Simulation summary

Ag3 H2 S1 (Immm); SevenNet-l3i5 (machine-learned potential) (remark: doubtful: it relaxed to a cell whose proportions differ from the given one's by over 8%); lowest optical phonon frequency at Γ (imaginary shown as negative): -56.29 cm-1
Ba2 O6 Ta1 Ti1 (Fm-3m); DFT (PBEsol); lowest optical phonon frequency at Γ (imaginary shown as negative): 123.1 cm-1; optical reflectivity at a wavelength of 589 nm: 7.488 %; real refractive index (589 nm): 1.748; extinction coefficient at 589 nm: 0.077; real refractive index (193 nm): 2.052; extinction coefficient at 193 nm: 0.919